Simulation summary

Ag at the Σ9 (221)[1-10] symmetric tilt grain boundary in fcc Rh, substituting for Rh 0.6 Å from the boundary plane, one solute atom per 0.87 nm² by r2SCAN (remark: this method missed its lab check) → ΔE_seg (bulk Rh substitutional reference, negative = exothermic segregation) -0.08 eV
Mo impurity at the coincidence-matched Rh(111)/bilayer-graphene heterointerface, one solute atom per 0.81 nm², matched at 13:16 surface cells, rotated by 13.9°, graphene strained by -1.6% and -1.6% by r2SCAN+rVV10 (remark: not checked against measurements; an idealized interface, with no sites tried inside the graphene) → segregation energy at the most stable site, relative to a substitutional site in bulk Rh (negative = favorable segregation) -0.40 eV